DFT results

Task: estimate the r2SCAN+rVV10 result for Zn3Te4 (zinc telluride) in C2, No. 5.
Answer: ΔEf -0.37 eV/atom

Q: What does PBEsol give for NaSrAu4 in P6/mmm?
A: The ΔEf is -0.41 eV/atom.

Task: estimate the r2SCAN+rVV10 result for the Sc-Ru compound Sc5Ru3 in P6_3/mcm, No. 193.
Answer: ΔEf -0.43 eV/atom

Q: What does r2SCAN give for LiYCu2Sb2 in P-3m1?
A: The ΔEf is -0.62 eV/atom.

Task: estimate the r2SCAN+D4 result for ordered NbS2I0.5Br1.5 in Cm, No. 8.
Answer: ΔEf -0.81 eV/atom

Q: What does PBE give for CGaSc2 MAX phase?
A: The ΔEf is -0.54 eV/atom.

Task: estimate the r2SCAN result for Rb3CrN3 (rubidium chromium nitride) in C2/m, No. 12.
Answer: ΔEf -0.37 eV/atom

Task: estimate the r2SCAN result for MoO7TeZn2 in P2_1, No. 4.
Answer: ΔEf -1.69 eV/atom

Q: What does r2SCAN give for Ga2GeTe in I-42d?
A: The ΔEf is -0.24 eV/atom.

Task: estimate the r2SCAN+rVV10 result for AsPPdSr in Amm2, No. 38.
Answer: ΔEf -0.92 eV/atom

In the lab, LiBr (Fm-3m) shows a formation enthalpy of -83.7 kcal/mol, or -1.81 eV/atom (single crystal, 298 K).
Q: What does r2SCAN give for B1 lithium bromide?
A: The ΔEf is -1.74 eV/atom.

Q: What does r2SCAN give for SSiTh in P4/nmm, No. 129?
A: The ΔEf is -1.49 eV/atom.